DFT results

r²SCAN with HSE06 band edges run on TiSi2/BeTe(001) (remark: this method failed a lab check: a barrier's change between two contacts on one III–V crystal; this method failed a lab check: a barrier's change between two nitrides or other such compounds on Si or Ge) finished: electron barrier = 1.55 eV, hole barrier = 0.862 eV
r²SCAN+rVV10 with HSE06 band edges run on orthorhombic perovskite LaCrO3(100)/orthorhombic LaGaO3(100) heterojunction finished: valence offset (film less substrate) = 0.946 eV, conduction offset (film less substrate) = -0.152 eV
r²SCAN+rVV10 with HSE06 band edges run on P63/mmc GaS(0001) on R-3m Bi2Te2S(0001) finished: valence offset (film less substrate) = -0.783 eV, conduction offset (film less substrate) = 1.26 eV
r²SCAN+rVV10 run on orthorhombic SrHfO3(010) on rock-salt NiO(100) finished: work of separation = 2.40 J/m², shortest distance across = 2.07 Å, interface dipole = -0.509 eV
HSE06+SOC run on AlN/AlxGa1−xN (x = 0.75) heterostructure grown on GaN(0001) (remark: this method failed a lab check: barrier for holes) finished: hole barrier from the first layer into the second = -0.0897 eV
r²SCAN with HSE06 band edges run on ZrSi2/CdS(0001) (remark: this method failed a lab check: a barrier's change between two contacts on one III–V crystal; this method failed a lab check: a barrier's change between two nitrides or other such compounds on Si or Ge) finished: electron barrier = -0.159 eV, hole barrier = 2.32 eV
r²SCAN+rVV10 with HSE06 band edges run on cubic NaF(100)/tetragonal La2O2Te(101) heterojunction finished: valence offset (film less substrate) = -5.28 eV, conduction offset (film less substrate) = 0.937 eV
r²SCAN+rVV10 run on Pm-3m KMgF3(100) on Pm-3m ScF3(110), fit 3 finished: work of separation = 0.705 J/m², shortest distance across = 1.93 Å, interface dipole = -1.92 eV